We ran RPA@r2SCAN on Na2LiO3 in Cm, no. 8 (remark: doubtful: the cell and its end members may not have kept one structure) and found that its energy of mixing from LiO and NaO in the C2/m structure is 33.19 meV/atom.